DFT results

[r2SCAN] BaSiP2O8 (C2/m): cell length a = 7.903 Å, unit-cell parameter b = 4.974 Å, c lattice constant = 7.658 Å, mass per unit volume = 3.933 g cm⁻³, average distance from each atom to its closest neighbor = 1.650 Å, cell angle beta (conventional cell) = 94.72 °
[HSE06+D3] H2HgF4 (C2/m), pressurized to 1.5 GPa: cell length a = 9.678 Å, mass per unit volume = 5.924 g cm⁻³, average distance from each atom to its closest neighbor = 1.262 Å
[HSE06] hexagonal CsVCl3 (remark: not the ground state): cell length a = 7.358 Å, c lattice constant = 6.261 Å, mass per unit volume = 3.283 g cm⁻³, average distance from each atom to its closest neighbor = 2.737 Å; vs measured: a = 7.23, c = 6.03 Å (hexagonal, CsNiCl3 type)
[r2SCAN] InTaO4 (Cmmm), uniaxially strained by +1% along [100]: cell length a = 6.833 Å, unit-cell parameter b = 6.990 Å, c lattice constant = 3.140 Å, mass per unit volume = 7.966 g cm⁻³, average distance from each atom to its closest neighbor = 2.014 Å, smallest first-neighbour distance of tantalum = 1.970 Å
[HSE06] WSnS2Te2 (C2): cell length a = 9.081 Å, unit-cell parameter b = 10.31 Å, c lattice constant = 6.781 Å, mass per unit volume = 4.174 g cm⁻³, average distance from each atom to its closest neighbor = 2.392 Å, cell angle beta (conventional cell) = 128.8 °
[r2SCAN] FrPtF6 (R-3m) (remark: doubtful: two programs disagree under PBEsol): cell length a = 5.770 Å, c lattice constant = 15.85 Å
[r2SCAN] rhombohedral Ni3C, (0001)-plane biaxial strain: -1.2%: cell length a = 4.496 Å, c lattice constant = 13.00 Å, mass per unit volume = 8.235 g cm⁻³, average distance from each atom to its closest neighbor = 1.862 Å, smallest first-neighbour distance of nickel = 1.862 Å, longest Ni bond length in the first coordination shell = 1.862 Å; vs measured: unstrained Ni3C (R-3c): a = 4.553, c = 12.92 Å; unstrained Ni3C (trigonal, R-3c): density 7.957 g/cm³
[r2SCAN] Cu3AsTe4 (P-43m), pressurized to 0.5 GPa: cell length a = 5.947 Å, mass per unit volume = 6.125 g cm⁻³, average distance from each atom to its closest neighbor = 2.556 Å, average distance from the Te site to its 4 nearest neighbors = 2.578 Å